At the transition-state theory on optB88-vdW//r2SCAN+rVV10 level, the reaction Mo(CO)6 → Mo(CO)5* + CO* on Co(0001) slab carrying a complete H adlayer in the fcc hollows (0.84 nm² slab cell, gas phase at 10 Pa) (remark: r2SCAN+rVV10 missed its lab check on sticking probabilities; another reaction may be faster; the product can fall back, so it assumes a further step that takes 1 s) shows a log10 of the site-normalised net rate (s⁻¹) at 150 °C, parallel reactions not considered of -14.2, a log10 of the site-normalised net rate (s⁻¹) at 250 °C, parallel reactions not considered of -14.1, a log10 of the site-normalised net rate (s⁻¹) at 350 °C, parallel reactions not considered of -14.0 and a log10 of the site-normalised net rate (s⁻¹) at 450 °C, parallel reactions not considered of -14.0. According to transition-state theory on r2SCAN+rVV10, the reaction [C4H10Si]H* + MoO2Cl2 → [C4H10Si]MoO2Cl* + HCl at a full inhibitor layer of butylsilane (bound by SiH3(nBu) → SiC4H11* + ½ H2; 5.6 per nm²) on clean TiN(100) (1.78 nm² slab cell, gas phase at 10 Pa) (remark: not checked against measurements; from a constrained structure, not a true saddle; the final products' energy is unknown; the reference layer relaxed to a lower form; the top may be a constrained point on the way into the layer; with estimated vibrations) has a log10 of the site-normalised net rate (s⁻¹) at 250 °C, parallel reactions not considered of -27.6, a log10 of the site-normalised net rate (s⁻¹) at 400 °C, parallel reactions not considered of -21.6 and a log10 of the site-normalised net rate (s⁻¹) at 550 °C, parallel reactions not considered of -17.7. At the ωB97M-V//r2SCAN+rVV10 level, the reaction O-[C3H9Si]* + Si(NCO)4 → O-Si(NCO)3* + [C3H9Si]NCO at a full inhibitor layer of (dimethylamino)trimethylsilane (bound by SiMe3(NMe2) + H* → SiC3H9* + C2H7N; 2.8 per nm²), less one molecule per cell, on amorphous SiO$_2$ film surface with an areal OH density of 4.1/nm² (A = 1.45 nm² per cell) (remark: not checked against measurements; one patch of a glass that a learned potential made; the slab has a lower form) shows an E$_{TS}$ − E(separated reactants) of 1.41 eV, a reaction barrier from the adsorbed state of 2.38 eV, an energy of the adsorbed products relative to the separated reactants of -0.71 eV and an E(separated products) − E(separated reactants) of -0.17 eV. At the transition-state theory on optB88-vdW//r2SCAN+rVV10 level, the reaction Ru(EtCp)2 → C14H17Ru* + H* (by C-H scission; Ru(EtCp)2 = bis(ethylcyclopentadienyl)ruthenium) at a full inhibitor layer of acetic acid (bound by AcOH + OH* → C2H3O2* + H2O; 4.1 per nm²) on amorphous MoO3 with 4.1 OH per nm² (a model of molybdenum's native oxide) (1.46 nm² cell, gas at 10 Pa) (remark: not checked against measurements; a structure isn't fully relaxed; one patch of a glass that a learned potential made; other bonds change too; the reference layer relaxed to a lower form; with estimated vibrations) shows a log10 of the rate constant of the reverse reaction in s⁻¹ at 250 °C of 9.9. According to r2SCAN+rVV10, the reaction ZnEt2 → ZnEt* + Et* (ZnEt2 = diethylzinc) at a full inhibitor layer of butanethiol (bound by BuSH → C4H9S* + ½ H2; 5.9 per nm²), less one molecule per cell, on Mo (110), bare (A = 1.54 nm² per cell) (remark: not checked against measurements; the top may be a constrained point on the way into the layer) has an E$_{TS}$ − E(separated reactants) of -0.12 eV and a transition-state destabilization by the inhibitor (positive if raised), inhibited minus uninhibited surface at their respective best sites of 1.89 eV. At the r2SCAN+rVV10 level, the reaction Y(MeCp)3 → C18H20Y* + H* (by C-H scission; Y(MeCp)3 = tris(methylcyclopentadienyl)yttrium) at a full inhibitor layer of (dimethylamino)trimethylsilane (bound by SiMe3(NMe2) → SiC5H14N* + ½ H2; 2.0 per nm²) on W (110), bare (A = 1.48 nm² per cell) (remark: the inhibitors move aside, over an unknown barrier) shows a transition-state C–H distance (reacting atoms) of 1.53 angstrom, a transition-state H–W distance (reacting atoms) of 2.13 angstrom and a transition-state C–W distance (reacting atoms) of 2.48 angstrom. According to transition-state theory on r2SCAN+rVV10, the reaction C4H10O3P* + H2 → BuPO3H2 + H* at a full inhibitor layer of butylphosphonic acid (bound by BuPO3H2 + H* → PC4H10O3* + H2; 5.1 per nm²) on Si(100)-(2×1):H with one H per dimer atom (1.18 nm² slab cell, gas phase at 10 Pa) (remark: this method missed its lab check on layers' densities and losses; an upper limit; from a constrained structure, not a true saddle; with estimated vibrations) has a log10 of the site-normalised net rate (s⁻¹) at 150 °C, parallel reactions not considered of -28.0, a log10 of the site-normalised net rate (s⁻¹) at 250 °C, parallel reactions not considered of -21.9, a log10 of the site-normalised net rate (s⁻¹) at 350 °C, parallel reactions not considered of -17.7 and a log10 of the site-normalised net rate (s⁻¹) at 450 °C, parallel reactions not considered of -14.7. At the optB88-vdW//r2SCAN+rVV10 level, the reaction Ru(EtCp)2 → C14H17Ru* + H* (by C-H scission; Ru(EtCp)2 = bis(ethylcyclopentadienyl)ruthenium) at a full inhibitor layer of butanoic acid (bound by nPrCOOH → C4H7O2* + ½ H2; 6.1 per nm²), less one molecule per cell, on Cu (111), bare (A = 1.48 nm² per cell) (remark: not checked against measurements; an unconfirmed saddle; the inhibitors move aside, over an unknown barrier) shows an E$_{TS}$ − E(separated reactants) of 1.65 eV, a reaction barrier from the adsorbed state of 2.40 eV and a transition-state destabilization by the inhibitor (positive if raised), inhibited minus uninhibited surface at their respective best sites of 1.47 eV. At the transition-state theory on r2SCAN+rVV10 level, the reaction O-H* + HfCl4 → O-HfCl3* + HCl at a full inhibitor layer of butanethiol (bound by BuSH + OH* → C4H9S* + H2O; 5.7 per nm²), less one molecule per cell, on w-CoO(0001) with a bridging OH density of 5.7 × 10¹⁴ cm⁻² (Co native oxide model) (1.40 nm² slab cell, gas phase at 10 Pa) (remark: not checked against measurements; from a constrained structure, not a true saddle; the top may be a constrained point on the way into the layer; with estimated vibrations) shows a log10 of the prefactor of the reaction from the adsorbed state in s⁻¹ at 250 °C of 13.5 and a log10 of the rate constant from the adsorbed state in s⁻¹ at 250 °C of 1.3. According to transition-state theory on rev-vdW-DF2//r2SCAN+rVV10, the reaction Hf(NMe2)4 → Hf(NMe2)3* + NMe2* (Hf(NMe2)4 = tetrakis(dimethylamido)hafnium) at a full inhibitor layer of butyltrihydroxysilane (bound by Si(nBu)(OH)3 → SiC4H11O3* + ½ H2; 5.1 per nm²), less one molecule per cell, on Ru (0001), bare (1.57 nm² slab cell, gas phase at 10 Pa) (remark: not checked against measurements; from a constrained structure, not a true saddle; the reference layer relaxed to a lower form; with estimated vibrations) has a log10 of the rate constant from the adsorbed state in s⁻¹ at 250 °C of -32.0. At the r2SCAN+rVV10 level, the reaction O-[C3H9Si]* + ZnEt2 → O-ZnEt* + [C3H9Si]Et (ZnEt2 = diethylzinc) at a full inhibitor layer of (dimethylamino)trimethylsilane (bound by SiMe3(NMe2) + H* → SiC3H9* + C2H7N; 2.7 per nm²), less one molecule per cell, on amorphous Al2O3 with 7.2 OH per nm² (1.11 nm² cell) (remark: one patch of a glass that a learned potential made; the slab has a lower form) shows a q$_{Bader}$ of the reacting O atom at the transition state of -1.61 e, a q$_{Bader}$ of the reacting Si atom at the transition state of 2.93 e, a q$_{Bader}$ of the reacting Zn atom at the transition state of 0.97 e and a q$_{Bader}$ of the reacting C atom at the transition state of -0.50 e. At the r2SCAN+rVV10 level, MoCl5 adsorbed on a full inhibitor layer of butanethiol (bound by BuSH → C4H9S* + ½ H2; 7.0 per nm²) on Rh (111), bare (A = 0.99 nm² per cell) (remark: r2SCAN+rVV10's magnetism here may be an artefact; the adsorbed precursor is ionized, so this holds only at about one per cell) shows a nearest-neighbour distance from the molecule's Mo to inhibitor H of 3.17 angstrom, a vertical position of the precursor's Mo atom relative to the topmost non-hydrogen atom of the unperturbed layer, positive above of 3.6 angstrom and a net Bader charge on the adsorbed molecule of -0.46 e.